When W2Fe3Si (#194) is calculated with MACE-MPA-0 (machine-learned potential), the elastic constant C44 is 109.7 GPa, the Poisson's ratio (Hill average) is 0.338, the longitudinal speed of sound in a polycrystal is 6.361 km/s, the transverse speed of sound in a polycrystal is 3.149 km/s and the elastic Debye temperature is 454.9 K.
When ordered Ta0.5Nb2.5W (#139) is calculated with PET-MAD-S 1.6 (machine-learned potential), the elastic constant C44 is 42.08 GPa, the Poisson's ratio (Hill average) is 0.363, the longitudinal speed of sound in a polycrystal is 4.016 km/s, the transverse speed of sound in a polycrystal is 1.865 km/s and the elastic Debye temperature is 240.2 K.
We ran SevenNet-l3i5 (machine-learned potential) on HfZr4Ti2N7 (#160) and found that its elastic constant C44 is 149.9 GPa and its Poisson's ratio (Hill average) is 0.287.
When ordered Mg0.2Cd0.8Te (#160) is calculated with MACE-MPA-0+D3(BJ) (machine-learned potential), the elastic constant C44 is 9.18 GPa, the Poisson's ratio (Hill average) is 0.372, the longitudinal speed of sound in a polycrystal is 3.147 km/s, the transverse speed of sound in a polycrystal is 1.421 km/s and the elastic Debye temperature is 146.3 K.
When MgBeSnPbP4 (#82) is calculated with hybrid DFT (HSE06), the elastic constant C44 is 48.32 GPa, the energy of mixing from MgBeSn2P4 and MgBePb2P4 in the I-4 structure is 6.181 meV/atom, the Poisson's ratio (Hill average) is 0.266, the longitudinal speed of sound in a polycrystal is 5.159 km/s, the transverse speed of sound in a polycrystal is 2.913 km/s and the elastic Debye temperature is 341.0 K.
When FeNi2 (I41/amd) is calculated with EAM (force field), the elastic constant C44 is 226.7 GPa, the Poisson's ratio (Hill average) is 0.275, the longitudinal speed of sound in a polycrystal is 7.338 km/s, the transverse speed of sound in a polycrystal is 4.090 km/s and the elastic Debye temperature is 621.2 K.
When VWPd (#129) is calculated with PET-OMat-S (machine-learned potential), the elastic constant C44 is 37.11 GPa, the Poisson's ratio (Hill average) is 0.445, the longitudinal speed of sound in a polycrystal is 4.167 km/s, the transverse speed of sound in a polycrystal is 1.312 km/s and the elastic Debye temperature is 180.4 K.
When MgCuP (P4/nmm) is calculated with PET-OMat-S (machine-learned potential), the elastic constant C44 is 53.82 GPa and the Poisson's ratio (Hill average) is 0.289.
We ran PET-MAD-S 1.6 (machine-learned potential) on Y2Sc3In2N7 (#107) and found that its elastic constant C44 is 130.6 GPa and its Poisson's ratio (Hill average) is 0.206.
We ran PET-OMat-S (machine-learned potential) on Rb4CdP2 (#166) and found that its elastic constant C44 is 3.75 GPa, its Poisson's ratio (Hill average) is 0.309, its longitudinal speed of sound in a polycrystal is 2.712 km/s, its transverse speed of sound in a polycrystal is 1.426 km/s and its elastic Debye temperature is 137.0 K.
We ran DFT (PBEsol) on ordered In0.8Al0.2Sb (#119) and found that its elastic constant C44 is 28.28 GPa, its Poisson's ratio (Hill average) is 0.288, its Vickers hardness (empirical estimate) is 3.293 GPa, its longitudinal speed of sound in a polycrystal is 3.676 km/s, its transverse speed of sound in a polycrystal is 2.004 km/s and its elastic Debye temperature is 206.5 K.
When TiVMoCo (#99) is calculated with MACE-MPA-0 (machine-learned potential), the elastic constant C44 is 43.34 GPa, the Poisson's ratio (Hill average) is 0.371, the longitudinal speed of sound in a polycrystal is 6.080 km/s, the transverse speed of sound in a polycrystal is 2.749 km/s and the elastic Debye temperature is 383.6 K.
We ran MACE-MPA-0 (machine-learned potential) on Ta2Fe3Co (#194) and found that its elastic constant C44 is 47.64 GPa, its Poisson's ratio (Hill average) is 0.351, its longitudinal speed of sound in a polycrystal is 4.647 km/s, its transverse speed of sound in a polycrystal is 2.226 km/s and its elastic Debye temperature is 316.5 K.
When ScGeTaO6 (P42nm) is calculated with SevenNet-0 (machine-learned potential), the elastic constant C44 is 88.49 GPa, the Poisson's ratio (Hill average) is 0.288, the longitudinal speed of sound in a polycrystal is 7.066 km/s, the transverse speed of sound in a polycrystal is 3.853 km/s and the elastic Debye temperature is 569.6 K.
When CsLiMgS2 (#119) is calculated with PET-OMAD-S (machine-learned potential), the elastic constant C44 is 14.44 GPa, the Poisson's ratio (Hill average) is 0.211, the longitudinal speed of sound in a polycrystal is 4.092 km/s, the transverse speed of sound in a polycrystal is 2.475 km/s and the elastic Debye temperature is 282.8 K.
When Hg2OS (#122) is calculated with DFT (PBEsol), the elastic constant C44 is 16.28 GPa, the Poisson's ratio (Hill average) is 0.441, the longitudinal speed of sound in a polycrystal is 3.158 km/s, the transverse speed of sound in a polycrystal is 1.028 km/s and the elastic Debye temperature is 125.9 K.
When hedyphane (Ca2Pb3As3O12Cl) is calculated with DFT (PBEsol), the elastic constant C44 is 28.45 GPa, the Poisson's ratio (Hill average) is 0.303, the longitudinal speed of sound in a polycrystal is 4.149 km/s, the transverse speed of sound in a polycrystal is 2.204 km/s and the elastic Debye temperature is 296.1 K.
We ran MACE-MPA-0 (machine-learned potential) on NaAg2InCl6 (R3) and found that its elastic constant C44 is 4.77 GPa and its Poisson's ratio (Hill average) is 0.391.
We ran MACE-MPA-0 (machine-learned potential) on Ti5IrGa2 (I4/mmm) and found that its elastic constant C44 is 56.22 GPa, its Poisson's ratio (Hill average) is 0.352, its longitudinal speed of sound in a polycrystal is 4.997 km/s, its transverse speed of sound in a polycrystal is 2.390 km/s and its elastic Debye temperature is 318.4 K.
When MoPd5 (#189) is calculated with PET-OMAD-S (machine-learned potential), the elastic constant C44 is 56.91 GPa, the Poisson's ratio (Hill average) is 0.354, the longitudinal speed of sound in a polycrystal is 5.166 km/s, the transverse speed of sound in a polycrystal is 2.453 km/s and the elastic Debye temperature is 336.8 K.
We ran SevenNet-0 (machine-learned potential) on Li2InGaS4 (I-4) and found that its elastic constant C44 is 25.70 GPa, its Poisson's ratio (Hill average) is 0.282, its longitudinal speed of sound in a polycrystal is 4.321 km/s, its transverse speed of sound in a polycrystal is 2.381 km/s and its elastic Debye temperature is 282.3 K.
When Mg4Sc5Ni (#123) is calculated with SevenNet-0 (machine-learned potential) (remark: doubtful: it relaxed to a cell whose proportions differ from the given one's by over 8%), the elastic constant C44 is 22.31 GPa, the Poisson's ratio (Hill average) is 0.404, the longitudinal speed of sound in a polycrystal is 4.902 km/s, the transverse speed of sound in a polycrystal is 1.967 km/s and the elastic Debye temperature is 237.3 K.
When Rh3Cu (R-3m) is calculated with MACE-MPA-0 (machine-learned potential), the elastic constant C44 is 81.42 GPa, the Poisson's ratio (Hill average) is 0.301, the longitudinal speed of sound in a polycrystal is 5.653 km/s, the transverse speed of sound in a polycrystal is 3.017 km/s and the elastic Debye temperature is 418.6 K.
When ordered Mg0.25Cd0.25Zn0.5S (#156) is calculated with PET-OMat-S+D3(BJ) (machine-learned potential), the elastic constant C44 is 19.88 GPa and the Poisson's ratio (Hill average) is 0.342.
We ran EAM (force field) on Co3Ag (#187) and found that its elastic constant C44 is 47.82 GPa, its Poisson's ratio (Hill average) is 0.350, its longitudinal speed of sound in a polycrystal is 4.914 km/s, its transverse speed of sound in a polycrystal is 2.358 km/s and its elastic Debye temperature is 337.6 K.
We ran MACE-MPA-0 (machine-learned potential) on Ba2SrLa4O9 (R3) and found that its elastic constant C44 is 18.88 GPa, its highest zone-centre vibration of the computed cell is 579.7 cm⁻¹, its energy of mixing from Ba3La4O9 and Sr3La4O9 in the R3 structure is -1.140 meV/atom, its Poisson's ratio (Hill average) is 0.349, its longitudinal speed of sound in a polycrystal is 4.704 km/s and its transverse speed of sound in a polycrystal is 2.265 km/s.
We ran DFT (PBEsol) on Cs2MgFeH6 (P-3m1) and found that its elastic constant C44 is 6.54 GPa, its highest zone-centre vibration of the computed cell is 1624 cm⁻¹, its Poisson's ratio (Hill average) is 0.256, its longitudinal speed of sound in a polycrystal is 3.211 km/s, its transverse speed of sound in a polycrystal is 1.838 km/s and its elastic Debye temperature is 241.7 K.
We ran rev-vdW-DF2 on AlSeCl (#156) and found that its elastic constant C44 is 5.46 GPa and its Poisson's ratio (Hill average) is 0.266.
We ran PET-MAD-S 1.6 (machine-learned potential) on ZrTiZnGa (#119) and found that its elastic constant C44 is 83.42 GPa, its Poisson's ratio (Hill average) is 0.281, its longitudinal speed of sound in a polycrystal is 5.132 km/s, its transverse speed of sound in a polycrystal is 2.831 km/s and its elastic Debye temperature is 365.9 K.
When LiLaRhSi2 (F222) is calculated with MACE-MPA-0 (machine-learned potential), the elastic constant C44 is 56.89 GPa, the Poisson's ratio (Hill average) is 0.292, the longitudinal speed of sound in a polycrystal is 5.221 km/s, the transverse speed of sound in a polycrystal is 2.830 km/s and the elastic Debye temperature is 358.6 K.
We ran MEAM (force field) on MnFe2CoNi2 (#123) and found that its elastic constant C44 is 77.00 GPa, its Poisson's ratio (Hill average) is 0.345, its longitudinal speed of sound in a polycrystal is 5.693 km/s, its transverse speed of sound in a polycrystal is 2.772 km/s and its elastic Debye temperature is 410.5 K.
When Y2PtIn (#123) is calculated with PET-OMat-S (machine-learned potential), the elastic constant C44 is 41.21 GPa, the Poisson's ratio (Hill average) is 0.265, the longitudinal speed of sound in a polycrystal is 4.044 km/s, the transverse speed of sound in a polycrystal is 2.286 km/s and the elastic Debye temperature is 262.0 K.